First-principles data

Crystal  Symmetry  Case  Method  Calculated VBM–CBM gap [eV]
Ag3CuIn2  Pm, no. 6  -  BLYP  0.00
CdHgC4N4Se2S2  C2  -  HSE06  3.39
CaYPt2  Amm2  -  HSE06  0.00
Cu2HgZrSe2Te2  Fmm2, no. 42  (100) in-plane biaxial strain of +2%  HSE06  1.05
Ga2Al3P4As  Imm2, no. 44  -  HSE06  2.18
Hf2Pd  I4/mmm, no. 139  -  PBEsol+DMFT  0.00
Zr2NbAu  P4/mmm, no. 123  -  GGA-PBEsol  0.00
ScInN2  P4/nmm, no. 129  (001) in-plane biaxial strain of +1.5%  HSE06  1.56